Calculated properties

ωB97M-V//r2SCAN+rVV10 predicts that amorphous SiO2 bearing 4.1 OH per nm², with adsorbed C2H2 (coverage 0.69 per nm², reacted: 1 of its C on 1 O, 1 of its C on 1 Si, inserted into a surface bond, and in the surface 1 Si-O bond opened) (remark: the same calculation in r2SCAN+rVV10 missed its lab check; one small patch, and a learned potential made the glass; the surface is metastable, as it has a lower form; other products may be lower) has a reactive adsorption energy relative to the gas-phase molecule (negative = exothermic) of -1.17 eV.
RPBE-D3//r2SCAN+rVV10 gives H2Se adsorbed on clean Si(100)-(2×2), primitive cell, buckled dimers (coverage 0.85 per nm², reacted: split into SeH (on Si) and H (on Si), 1 Se-H bond opened) (remark: the same calculation in r2SCAN+rVV10 missed its lab check) a reactive adsorption energy relative to the gas-phase molecule (negative = exothermic) of -2.20 eV.
ωB97M-V//r2SCAN+rVV10 predicts that Al(NMe2)3 adsorbed on amorphous HfO2 with 6.7 OH per nm² (coverage 0.84 per nm², reacted: AlC6H19N3 (with H from the surface, on Hf and O)) (remark: not checked against measurements; one small patch, and a learned potential made the glass; counts from the monomer, though the vapour can be largely dimers; other products may be lower) has a reactive adsorption energy relative to the gas-phase molecule (negative = exothermic) of -2.92 eV.
r2SCAN+rVV10 predicts that GeH4 on clean Ru(0001) (coverage 0.99 per nm², reacted: split into GeH (on Ru) and 3 × H (on Ru), 3 Ge-H bonds opened) (remark: this method missed its lab check) has a reactive adsorption energy relative to the gas-phase molecule (negative = exothermic) of -4.09 eV.
r2SCAN+rVV10 gives SiCl4 on clean α-Al2O3(0001) (coverage 0.73 per nm², reacted: split into SiCl3 (on Al and O) and Cl (on Al), 1 Si-Cl bond opened) (remark: not checked against measurements; other products may be lower) a reactive adsorption energy relative to the gas-phase molecule (negative = exothermic) of -2.23 eV.
vdW-DF2 gives TMGa/W(110) (clean surface) (coverage 0.88 per nm², reacted: split into GaCH3 (on W) and 2 × CH3 (on W), 2 Ga-C bonds opened) (remark: the same calculation in r2SCAN+rVV10 missed its lab check; other products may be lower) a reactive adsorption energy relative to the gas-phase molecule (negative = exothermic) of -2.15 eV.
rev-vdW-DF2 predicts that Zn(C2H5)2/Mo(110) (clean surface) (coverage 0.89 per nm², reacted: split into ZnC2H5 (on Mo) and C2H5 (on Mo), 1 Zn-C bond opened) (remark: the same calculation in r2SCAN+rVV10 missed its lab check; other products may be lower) has a reactive adsorption energy relative to the gas-phase molecule (negative = exothermic) of -2.57 eV.
r2SCAN+rVV10 gives SiCl4 on fluorinated bixbyite Y2O3(111) (3.1 bridging F/nm²) (coverage 0.52 per nm², reacted: split into SiCl3 (on O and Y) and Cl (on Y), 1 Si-Cl bond opened) (remark: not checked against measurements; other products may be lower) a reactive adsorption energy relative to the gas-phase molecule (negative = exothermic) of -3.27 eV.
rev-vdW-DF2//r2SCAN+rVV10 predicts that WF6 adsorbed on hydroxylated β-Ga2O3(010), with 5.8 terminal OH and 5.8 bridging OH per nm² (coverage 0.73 per nm², reacted: WOF6 (with O from the surface, on Ga)) (remark: not checked against measurements; other products may be lower) has a reactive adsorption energy relative to the gas-phase molecule (negative = exothermic) of -1.32 eV.
ωB97M-V//r2SCAN+rVV10 predicts that SiBr4 adsorbed on bare anatase TiO2(101) (coverage 0.86 per nm², reacted: split into SiBr3 (on O and Ti) and Br (on Ti), 1 Br-Si bond opened) (remark: not checked against measurements; other products may be lower) has a reactive adsorption energy relative to the gas-phase molecule (negative = exothermic) of -1.70 eV.
rev-vdW-DF2//r2SCAN+rVV10 gives SiH3(NMe2) adsorbed on bare amorphous InGaZnO4 (coverage 0.86 per nm², reacted: split into SiC2H8N (on O and Zn) and H (on Ga), 1 Si-H bond opened) (remark: not checked against measurements; one small patch, and a learned potential made the glass; other products may be lower) a reactive adsorption energy relative to the gas-phase molecule (negative = exothermic) of -2.82 eV.
rev-vdW-DF2//r2SCAN+rVV10 predicts that NH2 on 2×1-reconstructed Si0.5Ge0.5(100) with both atoms of each dimer capped by one Cl (coverage 0.82 per nm², reacted: its N on 1 Ge and 1 Si, inserted into a surface bond, and in the surface 1 Ge-Si bond opened) (remark: not checked against measurements; electrons probably enter the slab's conduction band, so it's sensitive to the cell and method; one random arrangement of the alloy; other products may be lower) has a reactive adsorption energy relative to the gas-phase molecule (negative = exothermic) of -2.31 eV.